Simulation summary

When an Ag2AuVS4(1 0 0) slab in #121 (8.3 Å slab) is calculated with PBEsol, the electron affinity χ is 5.6 eV.
When a Sb5Se8(0 0 1) slab in #216 (11.7 Å slab) is calculated with r2SCAN+D4+SOC, the WF is 4.8 eV.
We ran r2SCAN+D3(BJ) on the (0001) surface of BaMo3Te3 in P63/m (11.4 Å film) and found that its E_surf is 1.0 J m-2.
When a LaPdAuGe2(1 0 0) slab in #129 (8.8 Å slab) is calculated with r2SCAN+SOC, the E_surf is 1.1 J m-2.
We ran LDA on a FePt2Ga(1 0 0) slab in #139 (7.8 Å slab) and found that its average DOS within approximately ±0.2 eV of the Fermi level is 1.018 states/eV per atom and its maximum spin magnetic moment on a single atom is 2.973 Bohr magnetons.
We ran r2SCAN+D3(BJ) on a neutral nitrogen vacancy defect (site 1 of 2) in GeNO2 in #6 (32 atoms/cell) and found that its average outward breathing displacement of the defect's nearest neighbours is 0.249 angstrom and its maximum host-atom displacement Δr_max is 0.361 angstrom.
When a Pd7Cu5(1 0 0) slab in #12 (7.2 Å slab) is calculated with MACE-MPA-0 (machine-learned potential) (remark: doubtful: the cells may differ in a second way, such as a distortion that only some of them made, so their differences needn't come from the stated change), the E_surf is 1.4 J m-2.
We ran MACE-MPA-0 (machine-learned potential) on Sn3TeO4Br2 in #38 (remark: doubtful: it relaxed to a cell whose proportions differ from the given one's by over 8%) and found that its Debye temperature from elastic wave velocities is 218.2 K.